{"compound": "AuAsI", "space_group": "P-1", "method": "r²SCAN+rVV10", "V/N [Å³ per atom]": 30.2}
{"compound": "Mg24NiB8N24", "space_group": "P3m1", "system": "no spin", "method": "r²SCAN", "density ρ [g/cm^3]": 2.51, "cohesion energy [eV/atom]": 4.65, "electronic DOS g(EF) [per eV per atom]": 0.08}
{"compound": "SrZnOSe", "space_group": "P63mc", "method": "r²SCAN+rVV10", "shear modulus G [GPa]": 32, "E-modulus [GPa]": 82}
{"compound": "Ti₂CuGa (212) surface", "space_group": "P4/mmm", "method": "r²SCAN", "WF [eV]": 4.02}
{"compound": "Cu₂CdSiTeS₃", "space_group": "Cm", "method": "HSE", "formation energy from the elements [eV/atom]": -0.54}
{"compound": "Ge3TeSe2", "space_group": "Cmc21", "method": "HSE06+D3", "V/N [Å³ per atom]": 23.9}
{"compound": "NbCr₁₁Si₂₄", "space_group": "F222", "method": "r²SCANh", "formation energy from the elements [eV/atom]": -0.14}
{"compound": "ordered Hg₀.₇₅Cd₀.₂₅Te (001) surface", "space_group": "I4̄2m", "method": "r²SCAN+rVV10", "surface formation energy [J m⁻²]": 0.23}
{"compound": "Ag₈BiGa₇Se₈S₈", "space_group": "P1", "method": "r²SCANh", "formation energy from the elements [eV/atom]": -0.56}
{"compound": "RbHg(NO₃)Cl₂", "space_group": "P6₃/mmc", "method": "HSE", "calculated band-gap energy [eV]": 5.05}
{"compound": "Sr₅Nb₄O₁₅ (011̄2) surface", "space_group": "P3̄m1", "method": "r²SCAN+rVV10", "surface formation energy [J m⁻²]": 1.25}
{"compound": "Ni₂Fe₃Nb(PO₄)₆", "space_group": "R3", "system": "neutral O vacancy defect", "method": "r²SCAN+U", "change in net magnetic moment per vacancy [Bohr magnetons]": 0.00}